## amorphous multicomponent oxide with In, Ga and Zn cations in a mole ratio of 5:1:6, O atom (bonded to 2 In and 2 Zn; 3.50 Å from the defect) at an O vacancy (charge +2; the missing O was bonded to 1 In and 3 Zn; nearest metals Zn at 1.8 Å, Zn at 2.4 Å, Zn at 2.5 Å, Zn at 2.9 Å and In at 3.2 Å)
HSE06 on r2SCAN geometries results
remark: such values missed their lab check; a learned potential made the glass
¹⁷O quadrupole coupling constant (C_Q): 3.45 MHz

## amorphous multicomponent oxide with In, Ga and Zn cations in a mole ratio of 1:2:1, O atom (bonded to 3 Ga at 1.87 to 2.00 Å), pristine structure from quench run 3
LAK on r2SCAN geometries results
remark: such values missed their lab check; a learned potential made the glass
¹⁷O quadrupole coupling constant (C_Q): 5.47 MHz

## amorphous InGaZnO4 of low density (5.53 g/cm³), O atom (bonded to 3 Ga; 2.87 Å from the defect) at an O vacancy (charge +2; the missing O was bonded to 1 In and 2 Ga; nearest metals In at 2.3 Å, Ga at 2.5 Å, Zn at 2.9 Å, Ga at 3.1 Å and Ga at 3.5 Å)
r2SCAN results
remark: such values missed their lab check; a learned potential made the glass
¹⁷O quadrupole coupling constant (C_Q): 4.59 MHz
EFG asymmetry parameter η: 0.30

## amorphous In-Zn-O with In:Zn = 2:1, O atom (bonded to 3 In at 2.01 to 2.14 Å), pristine structure from quench run 2
LAK on r2SCAN geometries results
remark: such values missed their lab check; a learned potential made the glass
¹⁷O quadrupole coupling constant (C_Q): 4.83 MHz